At the r2SCAN level, platinum silver fluoride (PtAgF6) [R-3, #148] (pressure: 4 GPa) shows a change in volume of -7.583 %.

According to r2SCAN, Ga2 Ge1 Te1 [Pmn2_1, #31] has a volume of 26.7 Å³/atom.

At the r2SCAN level, Mg2 Se2 Sn3 Te3 [Immm, #71] (under biaxial strain of +1.5% in the (001) plane) shows a computed smallest direct gap of 0.656 eV.

At the r2SCAN level, TaIrCo6 intermetallic [P4/mmm, #123] (remark: doubtful) shows a volume of 12.0 Å³/atom.

At the vdW-DF3-opt1 level, B2 Br3 I3 [Pm, #6] (pressure: 4 GPa) shows a volume of 26.5 Å³/atom.

At the PBEsol level, gold ruthenium nickel silicide (AuRuNiSi3) [Pm, #6] shows a density of 9.071 g/cm³, a mean distance to the nearest neighbour of 2.363 Å, a lattice constant a of 4.921 Å, a lattice constant b of 3.141 Å, a lattice constant c of 10.45 Å and a β of the conventional cell of 90.55 °.

At the PET-OMat-S (machine-learned potential) level, Pd8AgAu intermetallic [P2/m, #10] shows a volume of 15.8 Å³/atom.

According to optB86b-vdW, Hf3RuRh2 intermetallic [P4/mmm, #123] has a density of states within about 0.2 eV of the Fermi level of 0.757 states/eV per atom.

At the rev-vdW-DF2 level, calcium silver tin antimonide (Ca3Ag2Sn2Sb4) [P-3m1, #164] shows a computed band gap of 0.00 eV.

At the HSE06 level, lithium sodium lead chloride (LiNaPb2Cl6) [R3, #146] (ordered R3 structure with 25% unlike-atom pairs) shows an energy relative to the R3 order with 100% unlike pairs of 15.47 meV/atom.

At the PBEsol level, Mg7Tl [P-6m2] shows a volume of 22.6 Å³/atom.

At the HSE06 level, Cu2 Hg1 S2 Sn1 Te2 [Fmm2, #42] (remark: doubtful) shows a computed smallest direct gap of 0.313 eV.

According to r2SCAN, scandium indium sulfide (ScInS2) [P6_3/mmc, #194] (under biaxial strain of +1% in the (10-10) plane) has a hole mass (harmonic mean over directions) of 0.308 m_e, an energy relative to the unstrained cell of 1.554 meV/atom and a mean in-plane stress, positive in tension of 1.089 GPa.

As measured, Na3AlF6 (P21/c) at ambient pressure has a refractive index of 1.35 (at 5000 nm). According to HSE06+BSE, Na3AlF6 (sodium hexafluoroaluminate) [I4/mmm, #139] (pressure: 15 GPa) has a binding energy of the lowest direct exciton of 1.813 eV, an energy of the lowest bright exciton of 6.652 eV and a refractive index at 589 nm with excitons of 1.390.

According to HSE06, Y2TaAs3O [Immm] (remark: without LO-TO splitting) has a highest zone-center phonon frequency of 467 cm-1.

At the LDA level, Ga1 In3 S1 Se3 [Cm, #8] (under biaxial strain of -1% in the (100) plane) shows a mean electron effective mass of 0.12 m_e.